First-principles data

MgSiO3 perovskite, tin dopant on a silicon site (Sn_Si), with 25% tin by GW (G₀W₀@r2SCAN) => calculated largest gap near EF 7.129 eV, calculated HOMO-LUMO energy gap ΔEHL 7.129 eV; vs measured: undoped MgSiO3 (enstatite, Pbca): band gap = 8.8 eV (300 K, normal-incidence specular reflectance)
SrPtPd2As in C2/m, Ba substituting for Sr, 1 in 6 by GGA-PBEsol => substitution energy E_sub 0.21 eV
Zn2BeMgTe4 in P3m1 by HISS (remark: doubtful) => effective mass of electrons 0.17 mₑ
Nb3Te4 in P6_3/m by TASK => near-Fermi-level density of states (DOS, window half-width ≈ 0.4 eV) 0.364 states/eV per atom